Simulation summary

Compound, Space group, Case, Method, Remark, Formation energy [eV]
NbPt2Si3, "Pmc2_1, no. 26", "neutral Si vacancy (V_{Si}) (next to 2 Nb, 4 Pt and 2 Si), 24-atom supercell, referenced to the pure elements", LDA, -, 3.4
TiSi, "Cmmm, no. 65", "neutral Si-on-Ti antisite defect (Si_{Ti}), Ti-rich limit, 32-atom supercell", LDA, doubtful: it includes the strain energy of another functional's geometry, 2.5